Computed values

At the r²SCAN level, a neutral Al interstitial in Al6As5Sb (C222) (24-atom cell, from the pure elements) shows a defect formation enthalpy ΔHf of 3.6 eV.
At the LDA level, a neutral vacant selenium site (site 2 of 2) in Mo₂VSe₂Te₄ (P3m1) (36-atom cell, chemical potentials of the pure elements) (remark: doubtful: it includes the strain energy of another functional's geometry) shows a defect formation enthalpy ΔHf of 1.8 eV.
According to r²SCAN, a neutral Al-on-Ga antisite in ScGaAl2N4 (Cmmm) (32-atom cell, from the pure elements) has a defect formation enthalpy ΔHf of -2.7 eV.
At the HSE level, a neutral vacant zinc site (site 1 of 2) in Mg₃Cd₃Zn₂S₈ (P-4) (32-atom cell, chemical potentials of the pure elements) (remark: doubtful: it includes the strain energy of another functional's geometry) shows a defect formation enthalpy ΔHf of 5.3 eV.
At the GGA-PBEsol level, a neutral vacant nitrogen site (site 1 of 8) in InGaAl₂N₄ (Pm) (32-atom cell, chemical potentials of the pure elements) shows a defect formation enthalpy ΔHf of 4.4 eV.
At the MS-B86bl level, a neutral vacant niobium site in Nb₂VSi₂ (P4/mbm) (30-atom cell, chemical potentials of the pure elements) (remark: doubtful: it includes the strain energy of another functional's geometry) shows a defect formation enthalpy ΔHf of 2.8 eV.
At the PET-OMAD-S (machine-learned potential) level, a neutral vacant nitrogen site (site 7 of 7) in Zr₃Nb₄N₇ (Cm) (42-atom cell, chemical potentials of the pure elements) shows a defect formation enthalpy ΔHf of 2.3 eV.
According to PET-OMat-S (machine-learned potential), a neutral vacant tungsten site in WPt₅ (R32) (24-atom simulation cell, W-rich chemical potentials) has a defect formation enthalpy ΔHf of 1.8 eV.
At the vdW-DF-cx level, a neutral Ir vacancy in LaIr2GeSi (I4mm) (25-atom cell, from the pure elements) (remark: doubtful: it includes the strain energy of another functional's geometry) shows a defect formation enthalpy ΔHf of 1.8 eV.
According to HSE, a neutral vacant cadmium site in CsCuCdSe₂ (C2/m) (30-atom cell, chemical potentials of the pure elements) (remark: doubtful: it includes the strain energy of another functional's geometry) has a defect formation enthalpy ΔHf of 2.3 eV.
According to SevenNet-0 (machine-learned potential), a neutral O interstitial in InGa2Al2N5 (Imm2) (30-atom cell, from the pure elements) has a defect formation enthalpy ΔHf of 1.3 eV.
At the GGA-PBEsol level, a neutral vacant palladium site (next to 8 Pd and 4 Pt) in Pt₂Pd₃ (I4/mmm) (25-atom simulation cell, Pd-rich chemical potentials) shows a defect formation enthalpy ΔHf of 1.4 eV.
According to HSE, a neutral Ta-on-Fe antisite in Ba3Fe3Si2TaO14 (P321) (46-atom cell, from the pure elements) (remark: not the ground state; doubtful: it includes the strain energy of another functional's geometry) has a defect formation enthalpy ΔHf of -2.7 eV.
According to r²SCAN+D3(BJ), a neutral W-on-Mo antisite in W3MoS8 (P-6m2) (48-atom cell, from the pure elements) has a defect formation enthalpy ΔHf of 0.2 eV.
At the MACE-MPA-0 (machine-learned potential) level, a neutral vacant silicon site (site 2 of 3) in Ca₂CoPt₃Si₄ (P-4m2) (30-atom cell, chemical potentials of the pure elements) shows a defect formation enthalpy ΔHf of 1.0 eV.
According to r²SCAN+D3(BJ)-ATM, neutral hydrogen at an interstitial site in ZrTa₂NbN₄ (P-6m2) (32-atom cell, chemical potentials of the pure elements) has a defect formation enthalpy ΔHf of 0.6 eV.
At the r²SCAN level, a neutral Ti vacancy in TiTaC2 (P4/mmm) (32-atom cell, from the pure elements) shows a defect formation enthalpy ΔHf of 6.3 eV.
According to TM, a neutral vacant carbon site (site 2 of 3) in Zr₆C₅O (C2/m) (36-atom cell, chemical potentials of the pure elements) (remark: doubtful: it includes the strain energy of another functional's geometry) has a defect formation enthalpy ΔHf of 1.6 eV.
According to optB88-vdW, a neutral vacant oxygen site (next to 3 Mg and 1 Si) in Mg₄SnSiO₈ (C2/m) (28-atom cell, chemical potentials of the pure elements) (remark: doubtful: it includes the strain energy of another functional's geometry) has a defect formation enthalpy ΔHf of 6.8 eV.
At the PET-OMat-S (machine-learned potential) level, a neutral Zr-on-Ni antisite in ScZrNi2 (Fm-3m) (32-atom cell, from the pure elements) shows a defect formation enthalpy ΔHf of 2.3 eV.
According to HSE, a neutral Ge vacancy (site 2 of 2) in HfTiGe2O8 (P2) (24-atom cell, from the pure elements) (remark: doubtful: it includes the strain energy of another functional's geometry) has a defect formation enthalpy ΔHf of 11.4 eV.
According to MS-B86bl, a neutral vacant gold site (next to 10 Au and 2 Ca) in CaAu₇ (Fm-3m) (32-atom simulation cell, Au-rich chemical potentials) (remark: doubtful: it includes the strain energy of another functional's geometry) has a defect formation enthalpy ΔHf of 0.4 eV.
According to optB86b-vdW, neutral helium at an interstitial site in Ag₃SbSe₃ (R-3) (28-atom cell, chemical potentials of the pure elements) (remark: doubtful: it includes the strain energy of another functional's geometry) has a defect formation enthalpy ΔHf of 0.4 eV.
According to PET-OMAD-S (machine-learned potential), a neutral vacant titanium site in TiV₂Sn (P4₂/mmc) (32-atom cell, chemical potentials of the pure elements) has a defect formation enthalpy ΔHf of 1.6 eV.
According to GGA-PBEsol, a neutral vacant strontium site in SrRh₄Si₃ (P4/mmm) (32-atom cell, chemical potentials of the pure elements) has a defect formation enthalpy ΔHf of 3.7 eV.
According to HSE06+D3(BJ), a neutral sulfur-on-selenium antisite defect (site 2 of 5) in TiPt₃S₃Se₅ (Cm) (24-atom cell, chemical potentials of the pure elements) (remark: doubtful: it includes the strain energy of another functional's geometry) has a defect formation enthalpy ΔHf of -0.1 eV.
At the r²SCAN+SOC level, a neutral C interstitial in Nb11W5 (Pm-3m) (32-atom cell, W-rich) (remark: doubtful: it includes the strain energy of another functional's geometry) shows a defect formation enthalpy ΔHf of -0.6 eV.
According to r²SCAN, a neutral vacant strontium site in Sr₂CaZn₉ (C2/m) (36-atom cell, chemical potentials of the pure elements) has a defect formation enthalpy ΔHf of 1.4 eV.
At the r²SCAN level, a neutral vacant yttrium site (next to 2 Bi, 3 Ga and 10 Y) in Y₁₀Ga₃Bi₃ (P-62m) (32-atom cell, chemical potentials of the pure elements) shows a defect formation enthalpy ΔHf of 3.3 eV.
According to r²SCAN, a neutral vacant chromium site in chromium dinitride (P-6m2) (36-atom simulation cell, N-rich chemical potentials) (remark: doubtful) has a defect formation enthalpy ΔHf of 5.4 eV.
At the GGA-PBEsol level, a neutral cadmium-on-zinc antisite defect (next to 4 S) in Cd₂Zn₂S₃Se (P3m1) (32-atom cell, chemical potentials of the pure elements) shows a defect formation enthalpy ΔHf of 0.2 eV.
According to GGA-PBEsol, a neutral Se-on-Sb antisite (6-fold site) in a sheet of BiSb2GaSe6 (20-atom cell, from the pure elements) has a defect formation enthalpy ΔHf of 1.1 eV.